First-principles data

WRu in Pmma
functional: BLYP
remark: doubtful: it includes the strain energy of another functional's geometry
formation energy: 0.11 eV per atom

KNa2BiBr6 in R3
functional: DFT (LDA)
formation energy: -1.64 eV per atom

Na₂MgHfTe₄ in P2/m
functional: DFT (LDA)
formation energy: -0.87 eV per atom

K₂AuCl₄ in P4/mmm
functional: MS-PBEl
formation energy: -1.23 eV per atom

Ta2Mo2S7Se in P3m1
functional: r2SCAN-L
remark: doubtful: it includes the strain energy of another functional's geometry
formation energy: -1.04 eV per atom

Au₂Cu₂SnSb in R3m
functional: hybrid DFT (HSE06)
formation energy: 0.04 eV per atom

ordered KNa₀.₅Li₀.₅Te₀.₅Se₀.₅ in I2₁2₁2₁
functional: DFT (r2SCAN)
formation energy: -1.26 eV per atom

Ti₂Ru in I4/mmm
functional: vdW-DF3-opt1
formation energy: -0.54 eV per atom

ordered FeAl₀.₇₅Ga₀.₂₅Ge in I4mm
functional: DFT (LDA)
remark: doubtful: it includes the strain energy of another functional's geometry
formation energy: -0.31 eV per atom

Ga7P3As2Sb2 in R3m
functional: DFT (LDA)
remark: doubtful: it includes the strain energy of another functional's geometry
formation energy: -0.24 eV per atom

ordered Rb₀.₅Na₀.₅LiTe in P4mm
functional: DFT (r2SCAN)
formation energy: -1.20 eV per atom

Ni₅Ge in C2/m
functional: DFT (LDA)
remark: doubtful: it includes the strain energy of another functional's geometry
formation energy: -0.16 eV per atom